formula  symmetry  method  bulk modulus [GPa]  measured
VSbO₄  No. 52  r2SCAN+rVV10  88  -
yttrium gallium telluride (Y₇Ga₂Te₂)  No. 44  r2SCAN+rVV10  63  -
TaTi₂La₂RbO₁₀  No. 99  r2SCAN  98  -
CuMg2GaSe4  I-4  r2SCAN+rVV10  60  -
calcium copper tin oxide (CaCu₃Sn₄O₁₂)  No. 204  r2SCAN+U  202  -
Bi7Ta3O18  C2/m  r2SCAN  85  -
ordered BaZr₀.₇₅Ti₀.₂₅O₃  No. 123  r2SCAN  166  -
intermetallic Zr₆Co₁₆Zn₇  No. 225  r2SCAN  127  -
palladium silver telluride (Pd₆Ag₃Te)  No. 10  r2SCAN  140  -
HgAg₂SiSe₂S₂  No. 5  r2SCAN+rVV10  44  -
calcium copper oxide (CaCu₂O₂)  No. 62  r2SCAN  88  -
intermetallic Fe₃Al₈  No. 15  r2SCAN  114  -
ordered Ta₀.₅Nb₀.₅CuAl  No. 38  r2SCAN  178  -
PbSb2O6-type CaSb2O6  P-31m  r2SCAN  110  -
Sb₄Te₂Se  No. 166  r2SCAN+D4  29  -
half-Heusler PtTiGe  -  r2SCAN  167  -
tantalum carbide (Ta₄C₃)  No. 160  r2SCAN  299  -
bismuth neptunium oxide (Bi₆NpO₁₂)  No. 148  r2SCAN  58  -
Ti3Se  Cmcm  r2SCAN  136  -
sodium copper oxide (NaCuO)  No. 139  r2SCAN+U+rVV10  55  -
rubidium manganese chloride (Rb₃Mn₂Cl₇)  No. 139  r2SCAN+U+rVV10  29  -
2H-WS₂  No. 194  r2SCAN+rVV10  61  bulk modulus 61 GPa
intermetallic ZrAgZn  No. 107  r2SCAN  106  -
intermetallic TmScIn  No. 194  r2SCAN  66  -
Th2Zn17-type Al₂Fe₁₅Sm₂  -  r2SCAN  120  -
barium yttrium cobalt oxide (BaY₂CoO₅)  No. 71  r2SCAN+U  142  -
tantalum cobalt silicide (Ta₆Co₁₆Si₇)  No. 225  r2SCAN  244  -
cesium rubidium silver phosphide (Cs₂RbAg₃P₂)  No. 166  r2SCAN+rVV10  26  -
iridium selenide (Ir₃Se₈)  No. 148  r2SCAN  96  -
hafnium tantalum nitride (HfTa₂N)  No. 129  r2SCAN  225  -
intermetallic Ta₂V₃Mn  No. 166  r2SCAN+rVV10  233  -
silver cadmium aluminum selenide (AgCd₂AlSe₄)  No. 121  r2SCAN+rVV10  57  -